DFT results

[PBEsol] orthorhombic ordered ScTa0.5Nb0.5O4 [Pnc2], (001) in-plane biaxial strain of +2.4%, no out-of-plane cell relaxation (remark: doubtful: two programs disagree under PBEsol): energy relative to the unstrained cell = 17.66 meV/atom
[PBEsol] beta-magnesium pyrovanadate, uniaxially strained by +1% along [010], zero transverse strain: energy relative to the unstrained cell = 0.507 meV/atom, uniaxial stress, positive in tension = 1.331 GPa
[PBEsol] CdBr2 (cadmium bromide), 2D form, +1% in-plane uniaxial strain perpendicular to the shortest lattice vector: energy relative to the unstrained cell = 0.294 meV/atom, uniaxial stress, positive in tension = 0.253 N/m
[PET-OMAD-S+D3(BJ) (machine-learned potential)] SnGe3O8 [C2/m], -1% uniaxial strain along [100]: energy relative to the unstrained cell = 0.577 meV/atom, uniaxial stress, positive in tension = -1.879 GPa
[EAM (force field)] FePd4Ni4 [I4/mmm], +1.5% biaxial strain in the (110) plane: energy relative to the unstrained cell = 1.997 meV/atom, mean in-plane stress, positive in tension = 1.591 GPa
[SevenNet-0+D3(BJ) (machine-learned potential)] monoclinic C22H12S2 [P2_1], under +3% shear between [010] and [100]: energy relative to the unstrained cell = 0.220 meV/atom, shear stress = 0.234 GPa
[CHGNet 0.3.0 (machine-learned potential)] Zr5Te4 [I4/m], -4.5% biaxial strain in the (001) plane, other dimensions held: energy relative to the unstrained cell = 40.46 meV/atom, mean in-plane stress, positive in tension = -5.911 GPa
[PET-OMat-S (machine-learned potential)] orthorhombic Fe3 Ni1 Pd2 [Imma], (001) in-plane biaxial strain of +1.6%, no out-of-plane cell relaxation: energy relative to the unstrained cell = 7.098 meV/atom, mean in-plane stress, positive in tension = 5.272 GPa